{"compound": "scheelite WSrO4", "system": "[001], [100] shear strain component = +3%", "method": "PBEsol", "elastic strain energy [meV atom⁻¹]": 1.282, "stress in shear [GPa]": 0.923}
{"compound": "cubic HgRb2F6", "space_group": "Fm-3m", "system": "-0.8% uniaxial strain parallel to [001]", "method": "r²SCAN", "elastic strain energy [meV atom⁻¹]": -0.067, "uniaxial tensile stress (negative in compression) [GPa]": 0.035}